Mn substituting for Ni at the (111) twin boundary in MnP-type NiSi, 0.88 solute atoms per nm²
functional: DFT-r2SCAN
minimum Mn–Si separation: 2.42 Å
minimum Mn–Ni separation: 2.71 Å
expansion normal to the boundary relative to the clean boundary: 0.01 Å
Mn impurity moment: 2.78 μ_B